Simulation summary

[DFT-LDA] boron oxide (B2O3) (R-3c), 2D sheet, 2 layers: CBM depth below vacuum = 2.73 eV
[DFT-LDA] ScYAlN3 (11-20) surface (P3m1), 7.9 Å film: CBM depth below vacuum = 2.80 eV
[DFT-LDA] SiGe (Pmma), (001) surface, 22.0 Å film, hydrogen-capped: CBM depth below vacuum = 4.05 eV
[r²SCAN] cubic strontium fluoride (110) surface, 10.4 Å film: CBM depth below vacuum = 0.50 eV
[DFT-LDA] bismuth antimonide (BiSb) (R3m), (11-20) surface plane, 6.6 Å film: CBM depth below vacuum = 4.55 eV
[GGA-PBE] yttrium oxide (Y2O3) (R-3c), (0001) surface plane, 10.1 Å film: CBM depth below vacuum = 1.23 eV; vs measured: Y2O3 (Ia-3): electron affinity = 1.84 eV
[GGA-PBE] Ga3AlAs4 (11-20) surface (P3m1), 4.1 Å film: CBM depth below vacuum = 3.69 eV
[HSE06@PBE] MgZnO2 (11-20) surface (P3m1), 4.9 Å film: CBM depth below vacuum = 3.17 eV
[PBE+D3(BJ)] Hf2SnS3Se3 (Cm), 2D sheet, 2 layers: CBM depth below vacuum = 5.52 eV
[GGA-PBEsol] HfZr2S6 (11-20) surface (P-3m1), 9.4 Å film: CBM depth below vacuum = 5.07 eV
[GGA-PBEsol] PbGeO3 (C2/m), (001) surface, 13.4 Å film: CBM depth below vacuum = 4.09 eV
[r²SCAN] InAl2P3 (100) surface (Cmc21), 17.9 Å film: CBM depth below vacuum = 3.86 eV
[HSE] Sb4Se3Te3 (P-1), (110) surface, 14.0 Å film: CBM depth below vacuum = 4.36 eV
[GGA-PBE] rutile hafnium oxide (001) surface, 11.3 Å film: CBM depth below vacuum = 2.01 eV; vs measured: HfO2 (phase not stated): electron affinity = 2.5 eV
[GGA-PBEsol] BaSnS2 (010) surface (P21/c), 12.1 Å film: CBM depth below vacuum = 2.05 eV
[HSE] YAl3N4 (11-20) surface (P3m1), 4.9 Å film: CBM depth below vacuum = 2.38 eV